formula; symmetry; functional; effective electron mass in the b direction [m_e]
C10H19Cl2N5O2; No. 4; r2SCAN+rVV10; 5.2